DFT results

Compound  Space group  Case  Method  Remark  Result
orthorhombic CV3  Cmcm, no. 63  -  optPBE-vdW  -  density of states N(E) averaged over approximately EF ± 0.2 eV 0.543 states/eV per atom
Ni5AsTe2  -  P substituting for As in a sheet, 1 in 4  PBEsol+DMFT  -  maximum long-time d-shell magnetic moment in the paramagnetic phase 0.071 Bohr magnetons; maximum short-time (τ = 0) d-shell moment 0.993 Bohr magnetons
monoclinic Au4Cu  C2/m, no. 12  -  HSE03  -  density of states N(E) averaged over approximately EF ± 0.4 eV 0.239 states/eV per atom
Sr4SbTe2Cl  I4/mmm  (100) surface, 6.5 Å film  PBEsol+D3(BJ)  -  E_vac − E_VBM 3.65 eV
monoclinic Cd5Mg3Te8  Pm, no. 6  bismuth substitutional on tellurium (site 4 of 8), 1 in 16  PBEsol  doubtful: the moment doesn't fit the electron count, so bands are partly filled on this k-mesh  net spin magnetic moment per cell 0.527 Bohr magnetons; highest spin moment of any atom 0.138 Bohr magnetons
CaGeO3 perovskite  Pnma, no. 62  -  mBEEF  -  calculated largest spacing between adjacent energy levels near the Fermi level 2.722 eV; calculated gap between the highest occupied and lowest unoccupied levels 2.722 eV
HfCo4Al3  P4/mmm  neutral Co-on-Hf antisite, 32-atom cell, from the pure elements  PET-OMat-S (machine-learned potential)  -  E_f 1.61 eV
Y2Sb  P4/nmm  -  PBEsol  -  minimum optical phonon frequency ω_min at the Γ point (imaginary modes negative) 76.99 1/cm
BaCaZn  P4/nmm  -  PBEsol  -  cell volume per atom 34.0 Å³ per atom
Ca2Pd2Sn3Ge  Cm  -  r2SCAN  -  density of states N(E) averaged over approximately EF ± 0.4 eV 0.335 states/eV per atom; enthalpy of mixing ΔH_mix from the Cmcm end members CaPdSn2 and CaPdGe2 13.51 meV atom⁻¹
Nb5Se4  I4/m  Zn substituting for Nb (7-fold site), 1 in 15  PBEsol  -  substitution energy E_sub 1.42 eV
hexagonal In3Rh2Ti3  P-62m, no. 189  neutral indium-on-titanium antisite, 24-atom cell  HSE06  -  density of states N(E) averaged over approximately EF ± 0.4 eV 0.378 states/eV per atom
(010)-oriented monoclinic S2SeSn6Te3 surface  C2/m, no. 12  6.4 Å film  LAK  -  workfunction 4.17 eV
rhombohedral CuRh4Sc3  R-3m, no. 166  neutral rhodium-on-scandium antisite (8-fold site), 32-atom cell  HSE06  -  density of states N(E) averaged over approximately EF ± 0.4 eV 0.433 states/eV per atom
(110)-oriented tetragonal Fe3MnNi surface  I4mm, no. 107  7.9 Å film  SOGGA  -  density of states N(E) averaged over approximately EF ± 0.2 eV 1.468 states/eV per atom; spin polarisation in the vicinity of the Fermi level -18.87 %; highest spin moment of any atom 2.772 Bohr magnetons
(001)-oriented tetragonal TiV surface  P4/nmm, no. 129  6.4 Å film  HISS  -  density of states N(E) averaged over approximately EF ± 0.2 eV 0.715 states/eV per atom
trigonal Ir2Rh7  P-31m, no. 162  -  r2SCAN  -  unit cell dimension a 4.668 Å; c lattice constant 6.590 Å; crystal density 14.75 g/cc; average nearest-neighbour interatomic distance 2.687 Å; minimum distance between any two atoms 2.686 Å
tetragonal As2CaCu6  P4/mmm, no. 123  neutral vacant arsenic site, 36-atom cell  optPBE-vdW  -  density of states N(E) averaged over approximately EF ± 0.4 eV 0.311 states/eV per atom
SiSn  Pmna  -  HSEsol+SOC  -  calculated band gap 0.00 eV
monoclinic Cd5S6Zn  Pm, no. 6  lithium substitutional on cadmium (site 1 of 5), 1 in 20  PBEsol  -  substitution energy E_sub 0.10 eV
5H-CaAlSi  P-6m2  As substituting for Si (site 3 of 3), 1 in 20  MS-B86bl  doubtful: it includes the strain energy of another functional's geometry  substitution energy E_sub -0.51 eV
(110)-oriented tetragonal Ga2SeSi surface  I-42d, no. 122  10.0 Å film  HSE06  -  surface energy γ 0.68 J m-2
(010)-oriented orthorhombic CaF4H2 surface  Fddd, no. 70  7.5 Å film  HSE06  -  slab thickness between the outermost nuclei 6.401 Å; minimum distance between any two atoms 1.040 Å
orthorhombic Ge2Zn2Zr  Cmcm, no. 63  -  r2SCAN  -  unit cell dimension a 3.812 Å; lattice parameter b 22.75 Å; c lattice constant 3.816 Å; crystal density 7.371 g/cc; average nearest-neighbour interatomic distance 2.679 Å; minimum distance between any two atoms 2.630 Å